PBEsol on rescaled r²SCAN geometries gives an extra F atom in amorphous Mo2C (mean over cells, most stable site half filled in equilibrium with ideal F2 gas) (remark: not checked against measurements; a most stable site has a host atom moved to another place, and a lower one may have been missed; a site's energy may be too low, if the glass itself settled; a learned potential made the glass) a log10 of the gas pressure in bar (25 °C) of -44.4, a log10 of the gas pressure in bar (100 °C) of -33.8 and a log10 of the gas pressure in bar (400 °C) of -15.0. r²SCAN predicts that an additional O atom in a-Ru72B28 (mean over cells, most stable site half filled in equilibrium with ideal triplet O2 gas) (remark: not checked against measurements; a learned potential made the glass) has a log10 of the gas pressure in bar (25 °C) of -11.5, a log10 of the gas pressure in bar (100 °C) of -7.2 and a log10 of the gas pressure in bar (400 °C) of 0.3. PBEsol on rescaled r²SCAN geometries gives an extra H atom in amorphous Cu50Zr50 (mean over cells, most stable site half filled in equilibrium with ideal H2 gas) (remark: the same calculation in r2SCAN missed its lab check on diffusion barriers; a learned potential made the glass) a log10 of the gas pressure in bar (25 °C) of -25.4, a log10 of the gas pressure in bar (100 °C) of -18.9 and a log10 of the gas pressure in bar (400 °C) of -7.3. RPBE on rescaled r²SCAN geometries predicts that an additional H atom in a-Mo2C (mean across supercells, equilibrium occupancy θ = 0.5 at the most stable site, ideal H2 gas) (remark: not checked against measurements; a learned potential made the glass) has a log10 of the gas pressure in bar (25 °C) of 7.9, a log10 of the gas pressure in bar (100 °C) of 7.6 and a log10 of the gas pressure in bar (400 °C) of 7.3. RPBE on rescaled r²SCAN geometries predicts that an additional F atom in a-TiSi (mean across supercells, equilibrium occupancy θ = 0.5 at the most stable site, ideal F2 gas) (remark: not checked against measurements; a site's energy may be too low, if the glass itself settled; a most stable site has a host atom moved to another place, and a lower one may have been missed; a learned potential made the glass) has a log10 of the gas pressure in bar (25 °C) of -79.0, a log10 of the gas pressure in bar (100 °C) of -61.4 and a log10 of the gas pressure in bar (400 °C) of -30.2. r²SCAN gives an additional H atom in a-Ni50Zr50 (mean across supercells, equilibrium occupancy θ = 0.5 at the most stable site, ideal H2 gas) (remark: this method missed its lab check on diffusion barriers; the glass itself settled at a site, which makes this unsure; a learned potential made the glass) a log10 of the gas pressure in bar (25 °C) of -22.5, a log10 of the gas pressure in bar (100 °C) of -16.6 and a log10 of the gas pressure in bar (400 °C) of -6.0. RPBE on rescaled r²SCAN geometries predicts that an additional H atom in a-Ti37Al27C36 (mean across supercells, equilibrium occupancy θ = 0.5 at the most stable site, ideal H2 gas) (remark: not checked against measurements; a learned potential made the glass) has a log10 of the gas pressure in bar (25 °C) of -1.5, a log10 of the gas pressure in bar (100 °C) of 0.2 and a log10 of the gas pressure in bar (400 °C) of 3.2. r²SCAN predicts that an additional O atom in a-W2N (mean over cells, most stable site half filled in equilibrium with ideal triplet O2 gas) (remark: not checked against measurements; a cell of the glass isn't fully settled; a learned potential made the glass) has a log10 of the gas pressure in bar (25 °C) of -92.5, a log10 of the gas pressure in bar (100 °C) of -72.0 and a log10 of the gas pressure in bar (400 °C) of -35.6. r²SCAN predicts that an extra N atom in amorphous Ta2N (mean over cells, most stable site half filled in equilibrium with ideal N2 gas) (remark: not checked against measurements; a learned potential made the glass) has a log10 of the gas pressure in bar (25 °C) of -73.5, a log10 of the gas pressure in bar (100 °C) of -56.9 and a log10 of the gas pressure in bar (400 °C) of -27.4. RPBE on rescaled r²SCAN geometries predicts that an additional Cl atom in a-Ti35Si22N43 (mean across supercells, equilibrium occupancy θ = 0.5 at the most stable site, ideal Cl2 gas) (remark: not checked against measurements; a most stable site has a host atom moved to another place, and a lower one may have been missed; the glass itself settled at a site, which makes this unsure; a learned potential made the glass) has a log10 of the gas pressure in bar (25 °C) of -21.3, a log10 of the gas pressure in bar (100 °C) of -15.2 and a log10 of the gas pressure in bar (400 °C) of -4.5. PBEsol on rescaled r²SCAN geometries predicts that an additional Cl atom in a-WSi2 (mean across supercells, equilibrium occupancy θ = 0.5 at the most stable site, ideal Cl2 gas) (remark: not checked against measurements; the glass itself settled at a site, which makes this unsure; a site's energy may be too low, if the glass itself settled; a most stable site has a host atom moved to another place, and a lower one may have been missed; a learned potential made the glass) has a log10 of the gas pressure in bar (25 °C) of 29.1, a log10 of the gas pressure in bar (100 °C) of 25.1 and a log10 of the gas pressure in bar (400 °C) of 18.0. RPBE on rescaled r²SCAN geometries gives an additional O atom in a-Ti42Si8N50 (mean over cells, most stable site half filled in equilibrium with ideal triplet O2 gas) (remark: not checked against measurements; a learned potential made the glass) a log10 of the gas pressure in bar (25 °C) of -123.4, a log10 of the gas pressure in bar (100 °C) of -96.7 and a log10 of the gas pressure in bar (400 °C) of -49.4. RPBE on rescaled r²SCAN geometries predicts that an additional O atom in a-Ir45Ta55 (mean over cells, most stable site half filled in equilibrium with ideal triplet O2 gas) (remark: not checked against measurements; a site's energy may be too low, if the glass itself settled; a learned potential made the glass) has a log10 of the gas pressure in bar (25 °C) of -92.0, a log10 of the gas pressure in bar (100 °C) of -71.5 and a log10 of the gas pressure in bar (400 °C) of -35.5. RPBE on rescaled r²SCAN geometries predicts that an additional Cl atom in a-Ta4N5 (mean across supercells, equilibrium occupancy θ = 0.5 at the most stable site, ideal Cl2 gas) (remark: not checked against measurements; a most stable site has a host atom moved to another place, and a lower one may have been missed; the glass itself settled at a site, which makes this unsure; a learned potential made the glass) has a log10 of the gas pressure in bar (25 °C) of 10.1, a log10 of the gas pressure in bar (100 °C) of 10.0 and a log10 of the gas pressure in bar (400 °C) of 9.7. RPBE on rescaled r²SCAN geometries predicts that an additional N atom in a-W2N (mean across supercells, equilibrium occupancy θ = 0.5 at the most stable site, ideal N2 gas) (remark: not checked against measurements; the glass itself settled at a site, which makes this unsure; a learned potential made the glass) has a log10 of the gas pressure in bar (25 °C) of -20.7, a log10 of the gas pressure in bar (100 °C) of -14.7 and a log10 of the gas pressure in bar (400 °C) of -4.1. RPBE on rescaled r²SCAN geometries predicts that an extra F atom in amorphous Ti37Al27C36 (mean over cells, most stable site half filled in equilibrium with ideal F2 gas) (remark: not checked against measurements; a cell of the glass isn't fully settled; the glass itself settled at a site, which makes this unsure; a site's energy may be too low, if the glass itself settled; a most stable site has a host atom moved to another place, and a lower one may have been missed; a learned potential made the glass) has a log10 of the gas pressure in bar (25 °C) of -104.6, a log10 of the gas pressure in bar (100 °C) of -81.8 and a log10 of the gas pressure in bar (400 °C) of -41.6. PBEsol on rescaled r²SCAN geometries predicts that an additional H atom in a-WSi2 (mean across supercells, equilibrium occupancy θ = 0.5 at the most stable site, ideal H2 gas) (remark: not checked against measurements; a cell of the glass isn't fully settled; a learned potential made the glass) has a log10 of the gas pressure in bar (25 °C) of 2.2, a log10 of the gas pressure in bar (100 °C) of 3.1 and a log10 of the gas pressure in bar (400 °C) of 4.7. r²SCAN predicts that an additional H atom in a-Ti42Si8N50 (mean across supercells, equilibrium occupancy θ = 0.5 at the most stable site, ideal H2 gas) (remark: not checked against measurements; the glass itself settled at a site, which makes this unsure; a learned potential made the glass) has a log10 of the gas pressure in bar (25 °C) of -14.8, a log10 of the gas pressure in bar (100 °C) of -10.5 and a log10 of the gas pressure in bar (400 °C) of -2.7.